We ran r2SCAN+rVV10 on C8H8O14P2Sn4 (P2_1/c, #14) and found that its m_e* is 38.00 m_e.

When Cs2TeO4 (Pnma, #62) is calculated with r2SCAN, the m_e* is 0.63 m_e.

When NaCaYH6 (P-6, #174) is calculated with r2SCAN, the m_e* is 1.00 m_e.

We ran r2SCAN+rVV10 on C24H20BRb (I-42m, #121) and found that its m_e* is 3.10 m_e.

When YCoW2O8 (P2) is calculated with r2SCAN+U, the m_e* is 7.10 m_e.

When Na3Sr2SbO6 (C2/m, #12) is calculated with r2SCAN, the m_e* is 0.41 m_e.

When C4H9Br2NO2Pb2 (P-1, #2) is calculated with r2SCAN+rVV10, the m_e* is 1.40 m_e.

When C40H24N2Ni2O10 (P-1) is calculated with r2SCAN+rVV10, the m_e* is 28.00 m_e.

We ran r2SCAN+rVV10 on YInTeSe (R3m, #160) and found that its m_e* is 0.70 m_e.

When Ba3Mn2IrO9 (R-3m, #166) is calculated with r2SCAN+U, the m_e* is 4.40 m_e.

When ordered Ba0.5Sr0.5F2 (P4/mmm, #123) is calculated with r2SCAN, the m_e* is 0.60 m_e.

We ran r2SCAN on Zr2NiPtSn2 (Pm, #6) and found that its m_e* is 0.80 m_e.

When Ca7RhN6 (Ibam, #72) is calculated with r2SCAN, the m_e* is 6.30 m_e.

We ran r2SCAN on Sr2Mg(OH)6 (P21/c) and found that its m_e* is 0.45 m_e.

We ran r2SCAN on ZrSn2O6 (P-31m) and found that its m_e* is 0.42 m_e.

We ran r2SCAN+rVV10 on La4N2Se3 (C2/m, #12) and found that its m_e* is 0.74 m_e.